| compound | case | method | remark | piezoelectrically stiffened longitudinal sound velocity along the c axis [km s⁻¹] |
|---|---|---|---|---|
| wurtzite GaN containing 8.33 at.% erbium relative to total cations | 0 GPa, Ga44Er4N48 quasirandom supercell, single configuration | DFT-LDA | not checked against measurements | 7.27 |
| wurtzite GaN containing 29.2 at.% scandium relative to total cations | 0 GPa, Ga34Sc14N48 quasirandom supercell, single configuration | r2SCAN meta-GGA | not checked against measurements | 7.29 |
| wurtzite GaN containing 8.33 at.% yttrium relative to total cations | (0001)-oriented film at 0% biaxial strain, single Ga44Y4N48 special quasirandom structure | DFT (PBEsol) | not checked against measurements | 7.36 |
| wurtzite-type AlN with strontium substituted on 25% and titanium on 25% of the cation sites | 0 GPa, Al24Sr12Ti12N48 quasirandom supercell, single configuration | r2SCAN meta-GGA | - | 7.35 |
| wurtzite AlN doped with Zr (6.25% of cation sites), charge-compensated by cation vacancies (2.08% of cation sites) | (0001)-oriented film at -3% biaxial strain, single Al44Zr3N48 special quasirandom structure | r2SCAN meta-GGA | not checked against measurements | 10.51 |
| wurtzite Al0.67Sc0.33N containing 8.33 at.% gallium relative to total cations | (0001)-oriented film at +1% biaxial strain, single Al28Sc16Ga4N48 special quasirandom structure | r2SCAN+rVV10 | not checked against measurements | 8.38 |
| wurtzite Al0.67Sc0.33N containing 8.33 at.% gallium relative to total cations | 0 GPa, Al28Sc16Ga4N48 quasirandom supercell, single configuration | r2SCAN+rVV10 | - | 8.53 |
| wurtzite AlN containing 8.33 at.% scandium relative to total cations | (0001)-oriented film at 0% biaxial strain, single Al44Sc4N48 special quasirandom structure | DFT-LDA | not checked against measurements | 10.26 |
| wurtzite GaN with In on 33.3% of the cation sites | (0001) film at -3% biaxial strain, one quasi-random Ga32In16N48 cell | DFT-LDA | not checked against measurements | 7.60 |
| wurtzite-type AlN with magnesium substituted on 8.33% and tin on 8.33% of the cation sites | 0 GPa, Al40Mg4Sn4N48 quasirandom supercell, single configuration | r2SCAN meta-GGA | - | 9.97 |
| wurtzite AlN doped with Si (6.25% of cation sites), charge-compensated by cation vacancies (2.08% of cation sites) | (0001)-oriented film at -2% biaxial strain, single Al44Si3N48 special quasirandom structure | r2SCAN meta-GGA | not checked against measurements | 11.53 |
| wurtzite Al0.67Sc0.33N containing 16.7 at.% gallium relative to total cations | 0 GPa, Al24Sc16Ga8N48 quasirandom supercell, single configuration | r2SCAN+rVV10 | - | 8.29 |
| wurtzite GaN with La on 16.7% of the cation sites | (0001) film at -1% biaxial strain, one quasi-random Ga40La8N48 cell | DFT (PBEsol) | not checked against measurements | 6.71 |
| wurtzite AlN with In on 8.33% of the cation sites | stress-free, one quasi-random Al44In4N48 cell | r2SCAN+rVV10 | - | 10.31 |
| wurtzite Al0.75Sc0.25N containing 8.33 at.% gallium relative to total cations | (0001)-oriented film at +2% biaxial strain, single Al32Sc12Ga4N48 special quasirandom structure | r2SCAN+rVV10 | not checked against measurements | 8.75 |
| wurtzite Zn0.67Mg0.33O containing 4.17 at.% calcium relative to total cations | 0 GPa, Zn30Mg16Ca2O48 quasirandom supercell, single configuration | DFT (PBEsol) | not checked against measurements | 6.57 |
| wurtzite-type AlN with magnesium substituted on 25% and tantalum on 12.5% of the cation sites | (0001)-oriented film at -1% biaxial strain, single Al30Mg12Ta6N48 special quasirandom structure | r2SCAN meta-GGA | not checked against measurements | 8.13 |
| wurtzite GaN with Lu on 8.33% of the cation sites | (0001) film at -2% biaxial strain, one quasi-random Ga44Lu4N48 cell | DFT (PBEsol) | not checked against measurements | 7.41 |
| wurtzite-type AlN with calcium substituted on 8.33% and titanium on 8.33% of the cation sites | (0001)-oriented film at +3% biaxial strain, single Al40Ca4Ti4N48 special quasirandom structure | r2SCAN+rVV10 | not checked against measurements | 9.29 |
| wurtzite ZnO with Li on 25% of the cation sites and Al on 25% of the cation sites | stress-free, one quasi-random Zn24Li12Al12O48 cell | DFT-LDA | not checked against measurements | 6.81 |
| wurtzite AlN containing 8.33 at.% lutetium relative to total cations | (0001)-oriented film at -3% biaxial strain, single Al44Lu4N48 special quasirandom structure | r2SCAN meta-GGA | not checked against measurements | 9.95 |
| GaN (wurtzite), Sc content 50% of all cation sites, adjacent basal planes filled in turn by Sc | no applied stress or strain, modeled with a Ga24Sc24N48 cell | r2SCAN+rVV10 | not checked against measurements | 7.46 |
| wurtzite AlN containing 8.33 at.% boron relative to total cations | (0001)-oriented film at +1% biaxial strain, single Al44B4N48 special quasirandom structure | r2SCAN meta-GGA | not checked against measurements | 11.04 |
| wurtzite AlN with Ca on 4.17% of the cation sites and O on 4.17% of the anion sites | stress-free, one quasi-random Al46Ca2N46O2 cell | r2SCAN+rVV10 | - | 10.76 |
| wurtzite GaN with Gd on 16.7% of the cation sites | (0001) film at -1% biaxial strain, one quasi-random Ga40Gd8N48 cell | r2SCAN meta-GGA | not checked against measurements | 6.82 |
| wurtzite AlN with Sr on 8.33% of the cation sites and Ge on 8.33% of the cation sites | stress-free, one quasi-random Al40Sr4Ge4N48 cell | HSE06 hybrid DFT | - | 9.65 |
| wurtzite Al0.67Sc0.33N doped with Si (12.5% of cation sites), charge-compensated by cation vacancies (4.17% of cation sites) | 0 GPa, Al24Sc16Si6N48 quasirandom supercell, single configuration | r2SCAN+rVV10 | - | 8.88 |
| w-AlN with 50% Sc on the cation sublattice, ordered as complete columns parallel to c | no applied stress or strain, modeled with an Al24Sc24N48 cell | r2SCAN meta-GGA | - | 8.05 |
| wurtzite ZnO with Ga on 4.17% of the cation sites and compensating vacancies on 2.08% of the cation sites | stress-free, one quasi-random Zn45Ga2O48 cell | DFT-LDA | not checked against measurements | 6.38 |
| wurtzite ZnO containing 16.7 at.% strontium relative to total cations | 0 GPa, Zn40Sr8O48 quasirandom supercell, single configuration | DFT-LDA | not checked against measurements | 5.81 |
| GaN (wurtzite), Sc content 25% of all cation sites, adjacent basal planes filled in turn by Sc | no applied stress or strain, modeled with a Ga36Sc12N48 cell | HSE06 hybrid DFT | not checked against measurements | 7.87 |
| wurtzite GaN with Sc on 16.7% of the cation sites | (0001) film at +3% biaxial strain, one quasi-random Ga40Sc8N48 cell | DFT-LDA | not checked against measurements | 7.12 |